Computed values

With r²SCAN, we obtain for Co4GeSi (space group P4/mmm, #123) (remark: doubtful) a V/N of 12.5 Å³/atom.
With HSE, we obtain for AuCoP (space group F-43m) a V/N of 15.7 Å³/atom.
Calculations on Na3WO3F3 (space group R3, #146) (uniaxial [0001] strain of -1.2%) with LDA yield a V/N of 12.5 Å³/atom.
With r²SCAN, we obtain for YScZn6 (space group P4/mmm, #123) a V/N of 16.7 Å³/atom.
Calculations on CaCuSiGe2 (space group I4mm, #107) with AM05 yield a V/N of 18.1 Å³/atom.
Calculations on AgCuBi2Se4 (space group I-4, #82) (under an applied pressure of 4 GPa) with PET-OMAD-S+D3(BJ) (machine-learned potential) yield a V/N of 25.9 Å³/atom.
Calculations on double perovskite Ba2ScNbO6 (space group Fm-3m) (at 16 GPa) with r²SCAN yield a V/N of 12.9 Å³/atom.
Calculations on Al8P4As3Sb (space group P3m1, #156) (uniaxial [11-20] strain of -0.75%) with SevenNet-0 (machine-learned potential) yield a V/N of 22.7 Å³/atom.
Calculations on In4Al4SbAs7 (space group R3m) with HISS+SOC yield a V/N of 25.9 Å³/atom.
With WC, we obtain for Mg2CdSe2Te (space group Cmc2_1, #36) a V/N of 29.3 Å³/atom.
With GGA-PBEsol, we obtain for Ba2AuO2Cl (space group R-3m, #166) (+1% isotropic strain within the (11-20) plane) a V/N of 25.4 Å³/atom.
With rVV10, we obtain for LiPS (space group P2_1/m, #11) a V/N of 19.0 Å³/atom.
Calculations on K4SiGeAs4 (space group I222, #23) with SCAN+rVV10 yield a V/N of 29.6 Å³/atom.
With MS0, we obtain for ScAlN2 (space group P-4m2, #115) (under an applied pressure of 8 GPa) a V/N of 12.0 Å³/atom.
Calculations on Zr3InN (space group Pm-3m) with GGA-PBEsol yield a V/N of 17.8 Å³/atom.
Calculations on Nb6C2ON3 (space group Cm, #8) (-2.4% isotropic strain within the (001) plane) with HSE yield a V/N of 11.1 Å³/atom.